Ti3WAl8 [Amm2, No. 38], neutral W on the Ti site (site 1 of 3), 36-site supercell, all Δμ = 0 relative to the elemental phases
functional: r2SCAN meta-GGA
formation energy: 1.5 eV

CdZn5Te6 [P1, No. 1], neutral Te-site vacancy (site 1 of 6), 24-site supercell, all Δμ = 0 relative to the elemental phases
functional: r2SCAN meta-GGA
formation energy: 3.3 eV

Sn3Ge4Si3 [P1, No. 1], neutral Ge-site vacancy (next to 2 Ge, 1 Si and 1 Sn), 30-site supercell, all Δμ = 0 relative to the elemental phases
functional: PET-OMAD-S (machine-learned potential)
remark: doubtful: a label or description may not fit the structure that was computed
formation energy: 1.5 eV

zinc tin trioxide [R32, No. 155], neutral Sn-site vacancy, 40-site supercell, all Δμ = 0 relative to the elemental phases
functional: WC
remark: doubtful: it includes the strain energy of another functional's geometry
formation energy: 9.8 eV

ScLiSn [F-43m, No. 216], neutral Sc-site vacancy, 24-site supercell, all Δμ = 0 relative to the elemental phases
functional: TPSS
remark: doubtful: it includes the strain energy of another functional's geometry
formation energy: 0.6 eV

Ga4Se3S [P3m1, No. 156], neutral Se-site vacancy (site 1 of 3), 32-site supercell, all Δμ = 0 relative to the elemental phases
functional: r2SCAN+D3(BJ)
formation energy: 3.2 eV

Ba2IrO4 [I4/mmm, No. 139], neutral native Ba interstitial, 35-site supercell, all Δμ = 0 relative to the elemental phases
functional: r2SCAN meta-GGA
remark: doubtful
formation energy: 1.9 eV

MgNiTi2O6 [R3], neutral Mg-on-Ti antisite (site 1 of 2), 40-atom cell, from the pure elements
functional: DFT (PBEsol)
remark: doubtful: the run may have ended in a false, metastable or unconverged electronic or spin state
formation energy: 4.3 eV

CsGeBr2I [Pm, No. 6], neutral native Br interstitial, 30-site supercell, all Δμ = 0 relative to the elemental phases
functional: DFT (PBE)
remark: doubtful: it includes the strain energy of another functional's geometry
formation energy: 0.0 eV

BaPbSSe [R3m, No. 160], neutral Pb-site vacancy, 28-site supercell, all Δμ = 0 relative to the elemental phases
functional: PW91
remark: doubtful: it includes the strain energy of another functional's geometry
formation energy: 3.2 eV

Cd2ZnS2Se [I-4m2, No. 119], neutral Se-site vacancy, 30-site supercell, all Δμ = 0 relative to the elemental phases
functional: PET-OMat-S (machine-learned potential)
formation energy: 2.5 eV

Mo2S2SeTe [P3m1, No. 156], neutral Se on the Mo site (next to 3 S and 3 Te), 24-site supercell, all Δμ = 0 relative to the elemental phases
functional: DFT (PBEsol)
remark: doubtful: it includes the strain energy of another functional's geometry
formation energy: 4.1 eV